DFT results

Task: estimate the r2SCAN result for a complex of N at the O position and an interstitial H atom in monoclinic HfO$_{2}$ in P2$_{1}$/c (3-fold Hf-coordinated O site, mean distance 2.08 Å, total magnetic moment 1 μB for q = +3 and 0 μB for q = +2, metastable configuration for q = +3) (remark: it has rearranged away from the named sites; one charge is never the lowest (negative U); the pair isn't bound at some charges; one charge would lose its carrier to a band; such energies were too low in their lab check).
Answer: vertical emission energy if radiative (electron capture at charge +3) 3.45 eV